Simulation summary

With r2SCAN meta-GGA, we obtain for Cs2WO4 (P-3m1) a volume of 24.0 Å³/atom.